Calculated properties

Within r2SCAN, BaAlSi₅O₂N₇ (space group #1) (remark: signs depend on the cell's orientation) is found to have a piezoelectric stress coefficient e21 of -0.17 C m⁻², a piezoelectric stress coefficient e22 of 0.70 C m⁻², a piezoelectric stress coefficient e23 of -0.08 C m⁻², a piezoelectric stress coefficient e24 of 0.53 C m⁻², a piezoelectric stress coefficient e25 of -0.32 C m⁻² and a piezoelectric stress coefficient e26 of 0.12 C m⁻².

ZnMnGa₄Se₈ (space group #81) was studied in r2SCAN+rVV10 and HSE06 (remark: signs depend on the cell's orientation), where its piezoelectric stress coefficient e14 equals 0.07 C m⁻², its piezoelectric stress coefficient e15 equals 0.02 C m⁻², its piezoelectric stress coefficient e31 equals 0.00 C m⁻² and its piezoelectric stress coefficient e36 equals 0.11 C m⁻².

Within r2SCAN, Cu₂AlBSe₄ (space group #82) (remark: signs depend on the cell's orientation) is found to have a piezoelectric stress coefficient e14 of -0.04 C m⁻², a piezoelectric stress coefficient e15 of -0.07 C m⁻², a piezoelectric stress coefficient e31 of -0.09 C m⁻² and a piezoelectric stress coefficient e36 of 0.10 C m⁻².

Y2MnO2Se2 (space group P-4m2) was studied in r2SCAN and HSE06 (remark: signs depend on the cell's orientation), where its piezoelectric stress coefficient e15 equals 0.40 C m⁻² and its piezoelectric stress coefficient e31 equals 0.02 C m⁻².

Bi4V2O11 (space group Cm) was studied in r2SCAN (remark: signs depend on the cell's orientation), where its piezoelectric stress coefficient e31 equals 0.70 C m⁻², its piezoelectric stress coefficient e32 equals 1.00 C m⁻², its piezoelectric stress coefficient e33 equals 2.24 C m⁻² and its piezoelectric stress coefficient e35 equals -0.68 C m⁻².

Within r2SCAN, Ba₃MgTaNbO₉ (space group #156) (remark: signs depend on the cell's orientation) is found to have a piezoelectric stress coefficient e15 of 0.31 C m⁻², a piezoelectric stress coefficient e22 of 0.25 C m⁻², a piezoelectric stress coefficient e31 of 0.19 C m⁻² and a piezoelectric stress coefficient e33 of 0.19 C m⁻².

MgBe₂Se₃ (space group #9) was studied in r2SCAN (remark: signs depend on the cell's orientation), where its piezoelectric stress coefficient e11 equals -0.02 C m⁻², its piezoelectric stress coefficient e12 equals -0.05 C m⁻², its piezoelectric stress coefficient e13 equals 0.03 C m⁻², its piezoelectric stress coefficient e15 equals -0.03 C m⁻², its piezoelectric stress coefficient e24 equals -0.05 C m⁻² and its piezoelectric stress coefficient e26 equals -0.01 C m⁻².

K(NH₃)₂NH₂ (space group #20) was studied in r2SCAN+rVV10 and r2SCAN (remark: signs depend on the cell's orientation), where its piezoelectric stress coefficient e14 equals -0.01 C m⁻², its piezoelectric stress coefficient e25 equals -0.02 C m⁻² and its piezoelectric stress coefficient e36 equals -0.08 C m⁻².

AgCuHgSiS4 (space group I-4) was studied in r2SCAN (remark: signs depend on the cell's orientation), where its piezoelectric stress coefficient e14 equals 0.57 C m⁻², its piezoelectric stress coefficient e15 equals -0.15 C m⁻², its piezoelectric stress coefficient e31 equals -0.05 C m⁻² and its piezoelectric stress coefficient e36 equals 0.03 C m⁻².

sulvanite Cu3NbTe4 (space group P-43m) was studied in r2SCAN+rVV10 and r2SCAN (remark: signs depend on the cell's orientation), where its piezoelectric stress coefficient e14 equals -0.10 C m⁻².

Bi₄MgO₈ (space group #1) was studied in r2SCAN (remark: signs depend on the cell's orientation), where its piezoelectric stress coefficient e21 equals -0.17 C m⁻², its piezoelectric stress coefficient e22 equals 0.09 C m⁻², its piezoelectric stress coefficient e23 equals 0.60 C m⁻², its piezoelectric stress coefficient e24 equals 0.74 C m⁻², its piezoelectric stress coefficient e25 equals -0.61 C m⁻² and its piezoelectric stress coefficient e26 equals -0.74 C m⁻².

Zn₂TiON₂ (space group #36) was studied in r2SCAN (remark: signs depend on the cell's orientation), where its piezoelectric stress coefficient e15 equals -0.06 C m⁻², its piezoelectric stress coefficient e24 equals -0.47 C m⁻², its piezoelectric stress coefficient e31 equals 0.47 C m⁻², its piezoelectric stress coefficient e32 equals -0.18 C m⁻² and its piezoelectric stress coefficient e33 equals 1.11 C m⁻².

Sc2P3N7 (space group P-421m) was studied in r2SCAN (remark: signs depend on the cell's orientation), where its piezoelectric stress coefficient e14 equals 0.46 C m⁻² and its piezoelectric stress coefficient e36 equals 0.40 C m⁻².

Ag₂CdSiTeSe₃ (space group #8) was studied in r2SCAN+rVV10 and r2SCAN (remark: signs depend on the cell's orientation), where its piezoelectric stress coefficient e31 equals 0.19 C m⁻², its piezoelectric stress coefficient e32 equals -0.19 C m⁻², its piezoelectric stress coefficient e33 equals 0.02 C m⁻² and its piezoelectric stress coefficient e35 equals -0.03 C m⁻².

Within r2SCAN, Ga₇BN₈ (space group #8) (remark: signs depend on the cell's orientation) is found to have a piezoelectric stress coefficient e31 of -0.01 C m⁻², a piezoelectric stress coefficient e32 of 0.40 C m⁻², a piezoelectric stress coefficient e33 of -0.35 C m⁻² and a piezoelectric stress coefficient e35 of 0.12 C m⁻².

Within r2SCAN, Ga₂Se₂S (space group #9) (remark: signs depend on the cell's orientation) is found to have a piezoelectric stress coefficient e31 of -0.08 C m⁻², a piezoelectric stress coefficient e32 of -0.12 C m⁻², a piezoelectric stress coefficient e33 of 0.19 C m⁻² and a piezoelectric stress coefficient e35 of -0.03 C m⁻².

Within r2SCAN, Ba₄In₆O₁₃ (space group #45) (remark: signs depend on the cell's orientation) is found to have a piezoelectric stress coefficient e15 of 0.05 C m⁻², a piezoelectric stress coefficient e24 of -0.42 C m⁻², a piezoelectric stress coefficient e31 of 0.05 C m⁻², a piezoelectric stress coefficient e32 of -0.42 C m⁻² and a piezoelectric stress coefficient e33 of 0.29 C m⁻².

K₂Be₂Si₆O₁₅ (space group #36) was studied in r2SCAN (remark: signs depend on the cell's orientation), where its piezoelectric stress coefficient e15 equals 0.02 C m⁻², its piezoelectric stress coefficient e24 equals 0.22 C m⁻², its piezoelectric stress coefficient e31 equals -0.01 C m⁻², its piezoelectric stress coefficient e32 equals 0.06 C m⁻² and its piezoelectric stress coefficient e33 equals -0.10 C m⁻².

Within r2SCAN+rVV10 and r2SCAN, sulvanite-type Cu₃TaTe₄ (remark: signs depend on the cell's orientation) is found to have a piezoelectric stress coefficient e14 of -0.09 C m⁻².

V₃W(PO₄)₆ (space group #1) was studied in r2SCAN+U and HSE06 (remark: signs depend on the cell's orientation), where its piezoelectric stress coefficient e11 equals 0.45 C m⁻², its piezoelectric stress coefficient e12 equals -0.08 C m⁻², its piezoelectric stress coefficient e13 equals 0.16 C m⁻², its piezoelectric stress coefficient e14 equals 0.04 C m⁻², its piezoelectric stress coefficient e15 equals 0.01 C m⁻² and its piezoelectric stress coefficient e16 equals 0.03 C m⁻².

Within r2SCAN, SrSnTeO₆ (space group #149) (remark: signs depend on the cell's orientation) is found to have a piezoelectric stress coefficient e14 of -0.04 C m⁻² and a piezoelectric stress coefficient e22 of 0.17 C m⁻².

Within r2SCAN+rVV10 and r2SCAN, BaAg₂SiSe₂S₂ (space group #5) (remark: signs depend on the cell's orientation) is found to have a piezoelectric stress coefficient e34 of 0.00 C m⁻² and a piezoelectric stress coefficient e36 of -0.05 C m⁻².

Within r2SCAN, Cu2CdSiSe3S (space group Cm) (remark: signs depend on the cell's orientation) is found to have a piezoelectric stress coefficient e31 of -0.05 C m⁻², a piezoelectric stress coefficient e32 of 0.15 C m⁻², a piezoelectric stress coefficient e33 of 0.07 C m⁻² and a piezoelectric stress coefficient e35 of 0.01 C m⁻².

Within r2SCAN+rVV10 and r2SCAN, In₂Se₃ (space group #44) (remark: signs depend on the cell's orientation) is found to have a piezoelectric stress coefficient e15 of -0.05 C m⁻², a piezoelectric stress coefficient e24 of 0.31 C m⁻², a piezoelectric stress coefficient e31 of -0.08 C m⁻², a piezoelectric stress coefficient e32 of 0.21 C m⁻² and a piezoelectric stress coefficient e33 of 0.03 C m⁻².

SrCaCuO₃ (space group #44) was studied in r2SCAN and HSE06 (remark: signs depend on the cell's orientation), where its piezoelectric stress coefficient e15 equals -0.23 C m⁻², its piezoelectric stress coefficient e24 equals 0.39 C m⁻², its piezoelectric stress coefficient e31 equals 0.14 C m⁻², its piezoelectric stress coefficient e32 equals -0.21 C m⁻² and its piezoelectric stress coefficient e33 equals -0.30 C m⁻².

Within r2SCAN, α-quartz-type GaAsO4 (space group P3121) (remark: signs depend on the cell's orientation) is found to have a piezoelectric stress coefficient e11 of 0.24 C m⁻² and a piezoelectric stress coefficient e14 of 0.16 C m⁻².

Within r2SCAN, CuAlSiSe₄ (space group #82) (remark: signs depend on the cell's orientation) is found to have a piezoelectric stress coefficient e14 of -0.04 C m⁻², a piezoelectric stress coefficient e15 of 0.04 C m⁻², a piezoelectric stress coefficient e31 of 0.06 C m⁻² and a piezoelectric stress coefficient e36 of -0.10 C m⁻².

Within r2SCAN+U and HSE06, ZnNiFe₄O₈ (space group #160) (remark: signs depend on the cell's orientation) is found to have a piezoelectric stress coefficient e15 of -0.06 C m⁻², a piezoelectric stress coefficient e22 of 0.15 C m⁻², a piezoelectric stress coefficient e31 of -0.05 C m⁻² and a piezoelectric stress coefficient e33 of 0.22 C m⁻².

Ca₄YO(BO₃)₃ (space group #8) was studied in r2SCAN (remark: signs depend on the cell's orientation), where its piezoelectric stress coefficient e31 equals 0.38 C m⁻², its piezoelectric stress coefficient e32 equals 0.52 C m⁻², its piezoelectric stress coefficient e33 equals -0.14 C m⁻² and its piezoelectric stress coefficient e35 equals -0.08 C m⁻².

Within r2SCAN and HSE06, AgTiMoO₆ (space group #1) (remark: signs depend on the cell's orientation) is found to have a piezoelectric stress coefficient e11 of -0.23 C m⁻², a piezoelectric stress coefficient e12 of -0.33 C m⁻², a piezoelectric stress coefficient e13 of -0.28 C m⁻², a piezoelectric stress coefficient e14 of 0.05 C m⁻², a piezoelectric stress coefficient e15 of -0.19 C m⁻² and a piezoelectric stress coefficient e16 of -0.14 C m⁻².

Within r2SCAN+rVV10 and r2SCAN, CdBr₂ (space group #186) (remark: signs depend on the cell's orientation) is found to have a piezoelectric stress coefficient e15 of 0.02 C m⁻², a piezoelectric stress coefficient e31 of 0.00 C m⁻² and a piezoelectric stress coefficient e33 of 0.00 C m⁻².

Y₃CuSnS₇ (space group #173) was studied in r2SCAN (remark: signs depend on the cell's orientation), where its piezoelectric stress coefficient e14 equals -0.08 C m⁻², its piezoelectric stress coefficient e15 equals -0.17 C m⁻², its piezoelectric stress coefficient e31 equals -0.07 C m⁻² and its piezoelectric stress coefficient e33 equals 0.86 C m⁻².